DFT results

TASK run on Mg2MoO5 (No. 63), at 5 GPa finished: electron effective mass = 1.37 mₑ
TM run on InAlTe2 (No. 8) finished: electron effective mass = 0.31 mₑ
DFT (PBEsol) run on Cs2SnH5F (No. 107), on the lattice of Rb2SnH5F finished: calculated lowest direct bandgap = 2.466 eV
MACE-MPA-0 (machine-learned potential) run on Pd2AuCuSn4 (No. 149) finished: formation energy from the elements = -0.3 eV atom⁻¹
DFT (LDA) run on Ir3Pt2Ni (No. 12) finished: DOS near EF (about ±0.2 eV) = 1.310 states/eV per atom
DFT (LDA) run on C10H15N3O8 (No. 1) finished: calculated lowest direct bandgap = 4.208 eV
DFT (r2SCAN) run on Ga2SbAs (No. 65) finished: cell length a = 9.969 angstrom, b-axis lattice constant = 10.44 angstrom, c-axis length = 4.175 angstrom, density ρ = 5.139 g cm⁻³, average nearest-neighbor distance ⟨dNN⟩ = 2.513 angstrom
r2SCAN+D4 run on C5H5FBrN (P21/m) (remark: doubtful) finished: hole conductivity effective mass (directional harmonic mean) = 2.558 mₑ